DFT results

Task: estimate the r2SCAN result for CaHgIn$_{2}$ [I4/mmm, no. 139].
Answer: shear modulus 20 GPa and Young's modulus 52 GPa

Q: What does r2SCAN give for CaLaMnTaO$_{6}$ [Pc, no. 7]?
A: The largest atomic moment is 4.14 μB, the magnetisation is 0.00 T and the lead of parallel spins over the best other order is -8.7 meV per magnetic atom.